Computed values

Cu2NiGe in Pmmn, orthorhombic, (201) slab, slab: large; RPBE; adsorption energy of H by RPBE -0.32 eV; adsorption energy of S by RPBE -1.10 eV; adsorption energy of H less that of S by RPBE 0.79 eV